## gallium(III) nitride (GaN), complex formed by N-site As and a vacancy on the Ga sublattice, in the q = -3 charge state
DFT (r2SCAN) results
average Bader charge of 2 Ga atoms 3.7 Å from the defect center: 1.61 e